Calculations on the (111) face of cubic Cs<sub>2</sub>GeCl<sub>6</sub> (caesium hexachlorogermanate) in Fm-3m (11.4 Å film) with HSE06@PBE yield a theoretical energy band gap of 3.58 eV.
With GGA-PBE, we obtain for Al<sub>Ga</sub><sup>×</sup> in orthorhombic GaAl<sub>2</sub>NAs<sub>2</sub> in Imm2 (30-atom cell) a mean radial displacement of the defect's first coordination shell (positive outward) of -0.113 Å and a displacement d<sub>max</sub> of the most displaced host atom of 0.128 Å.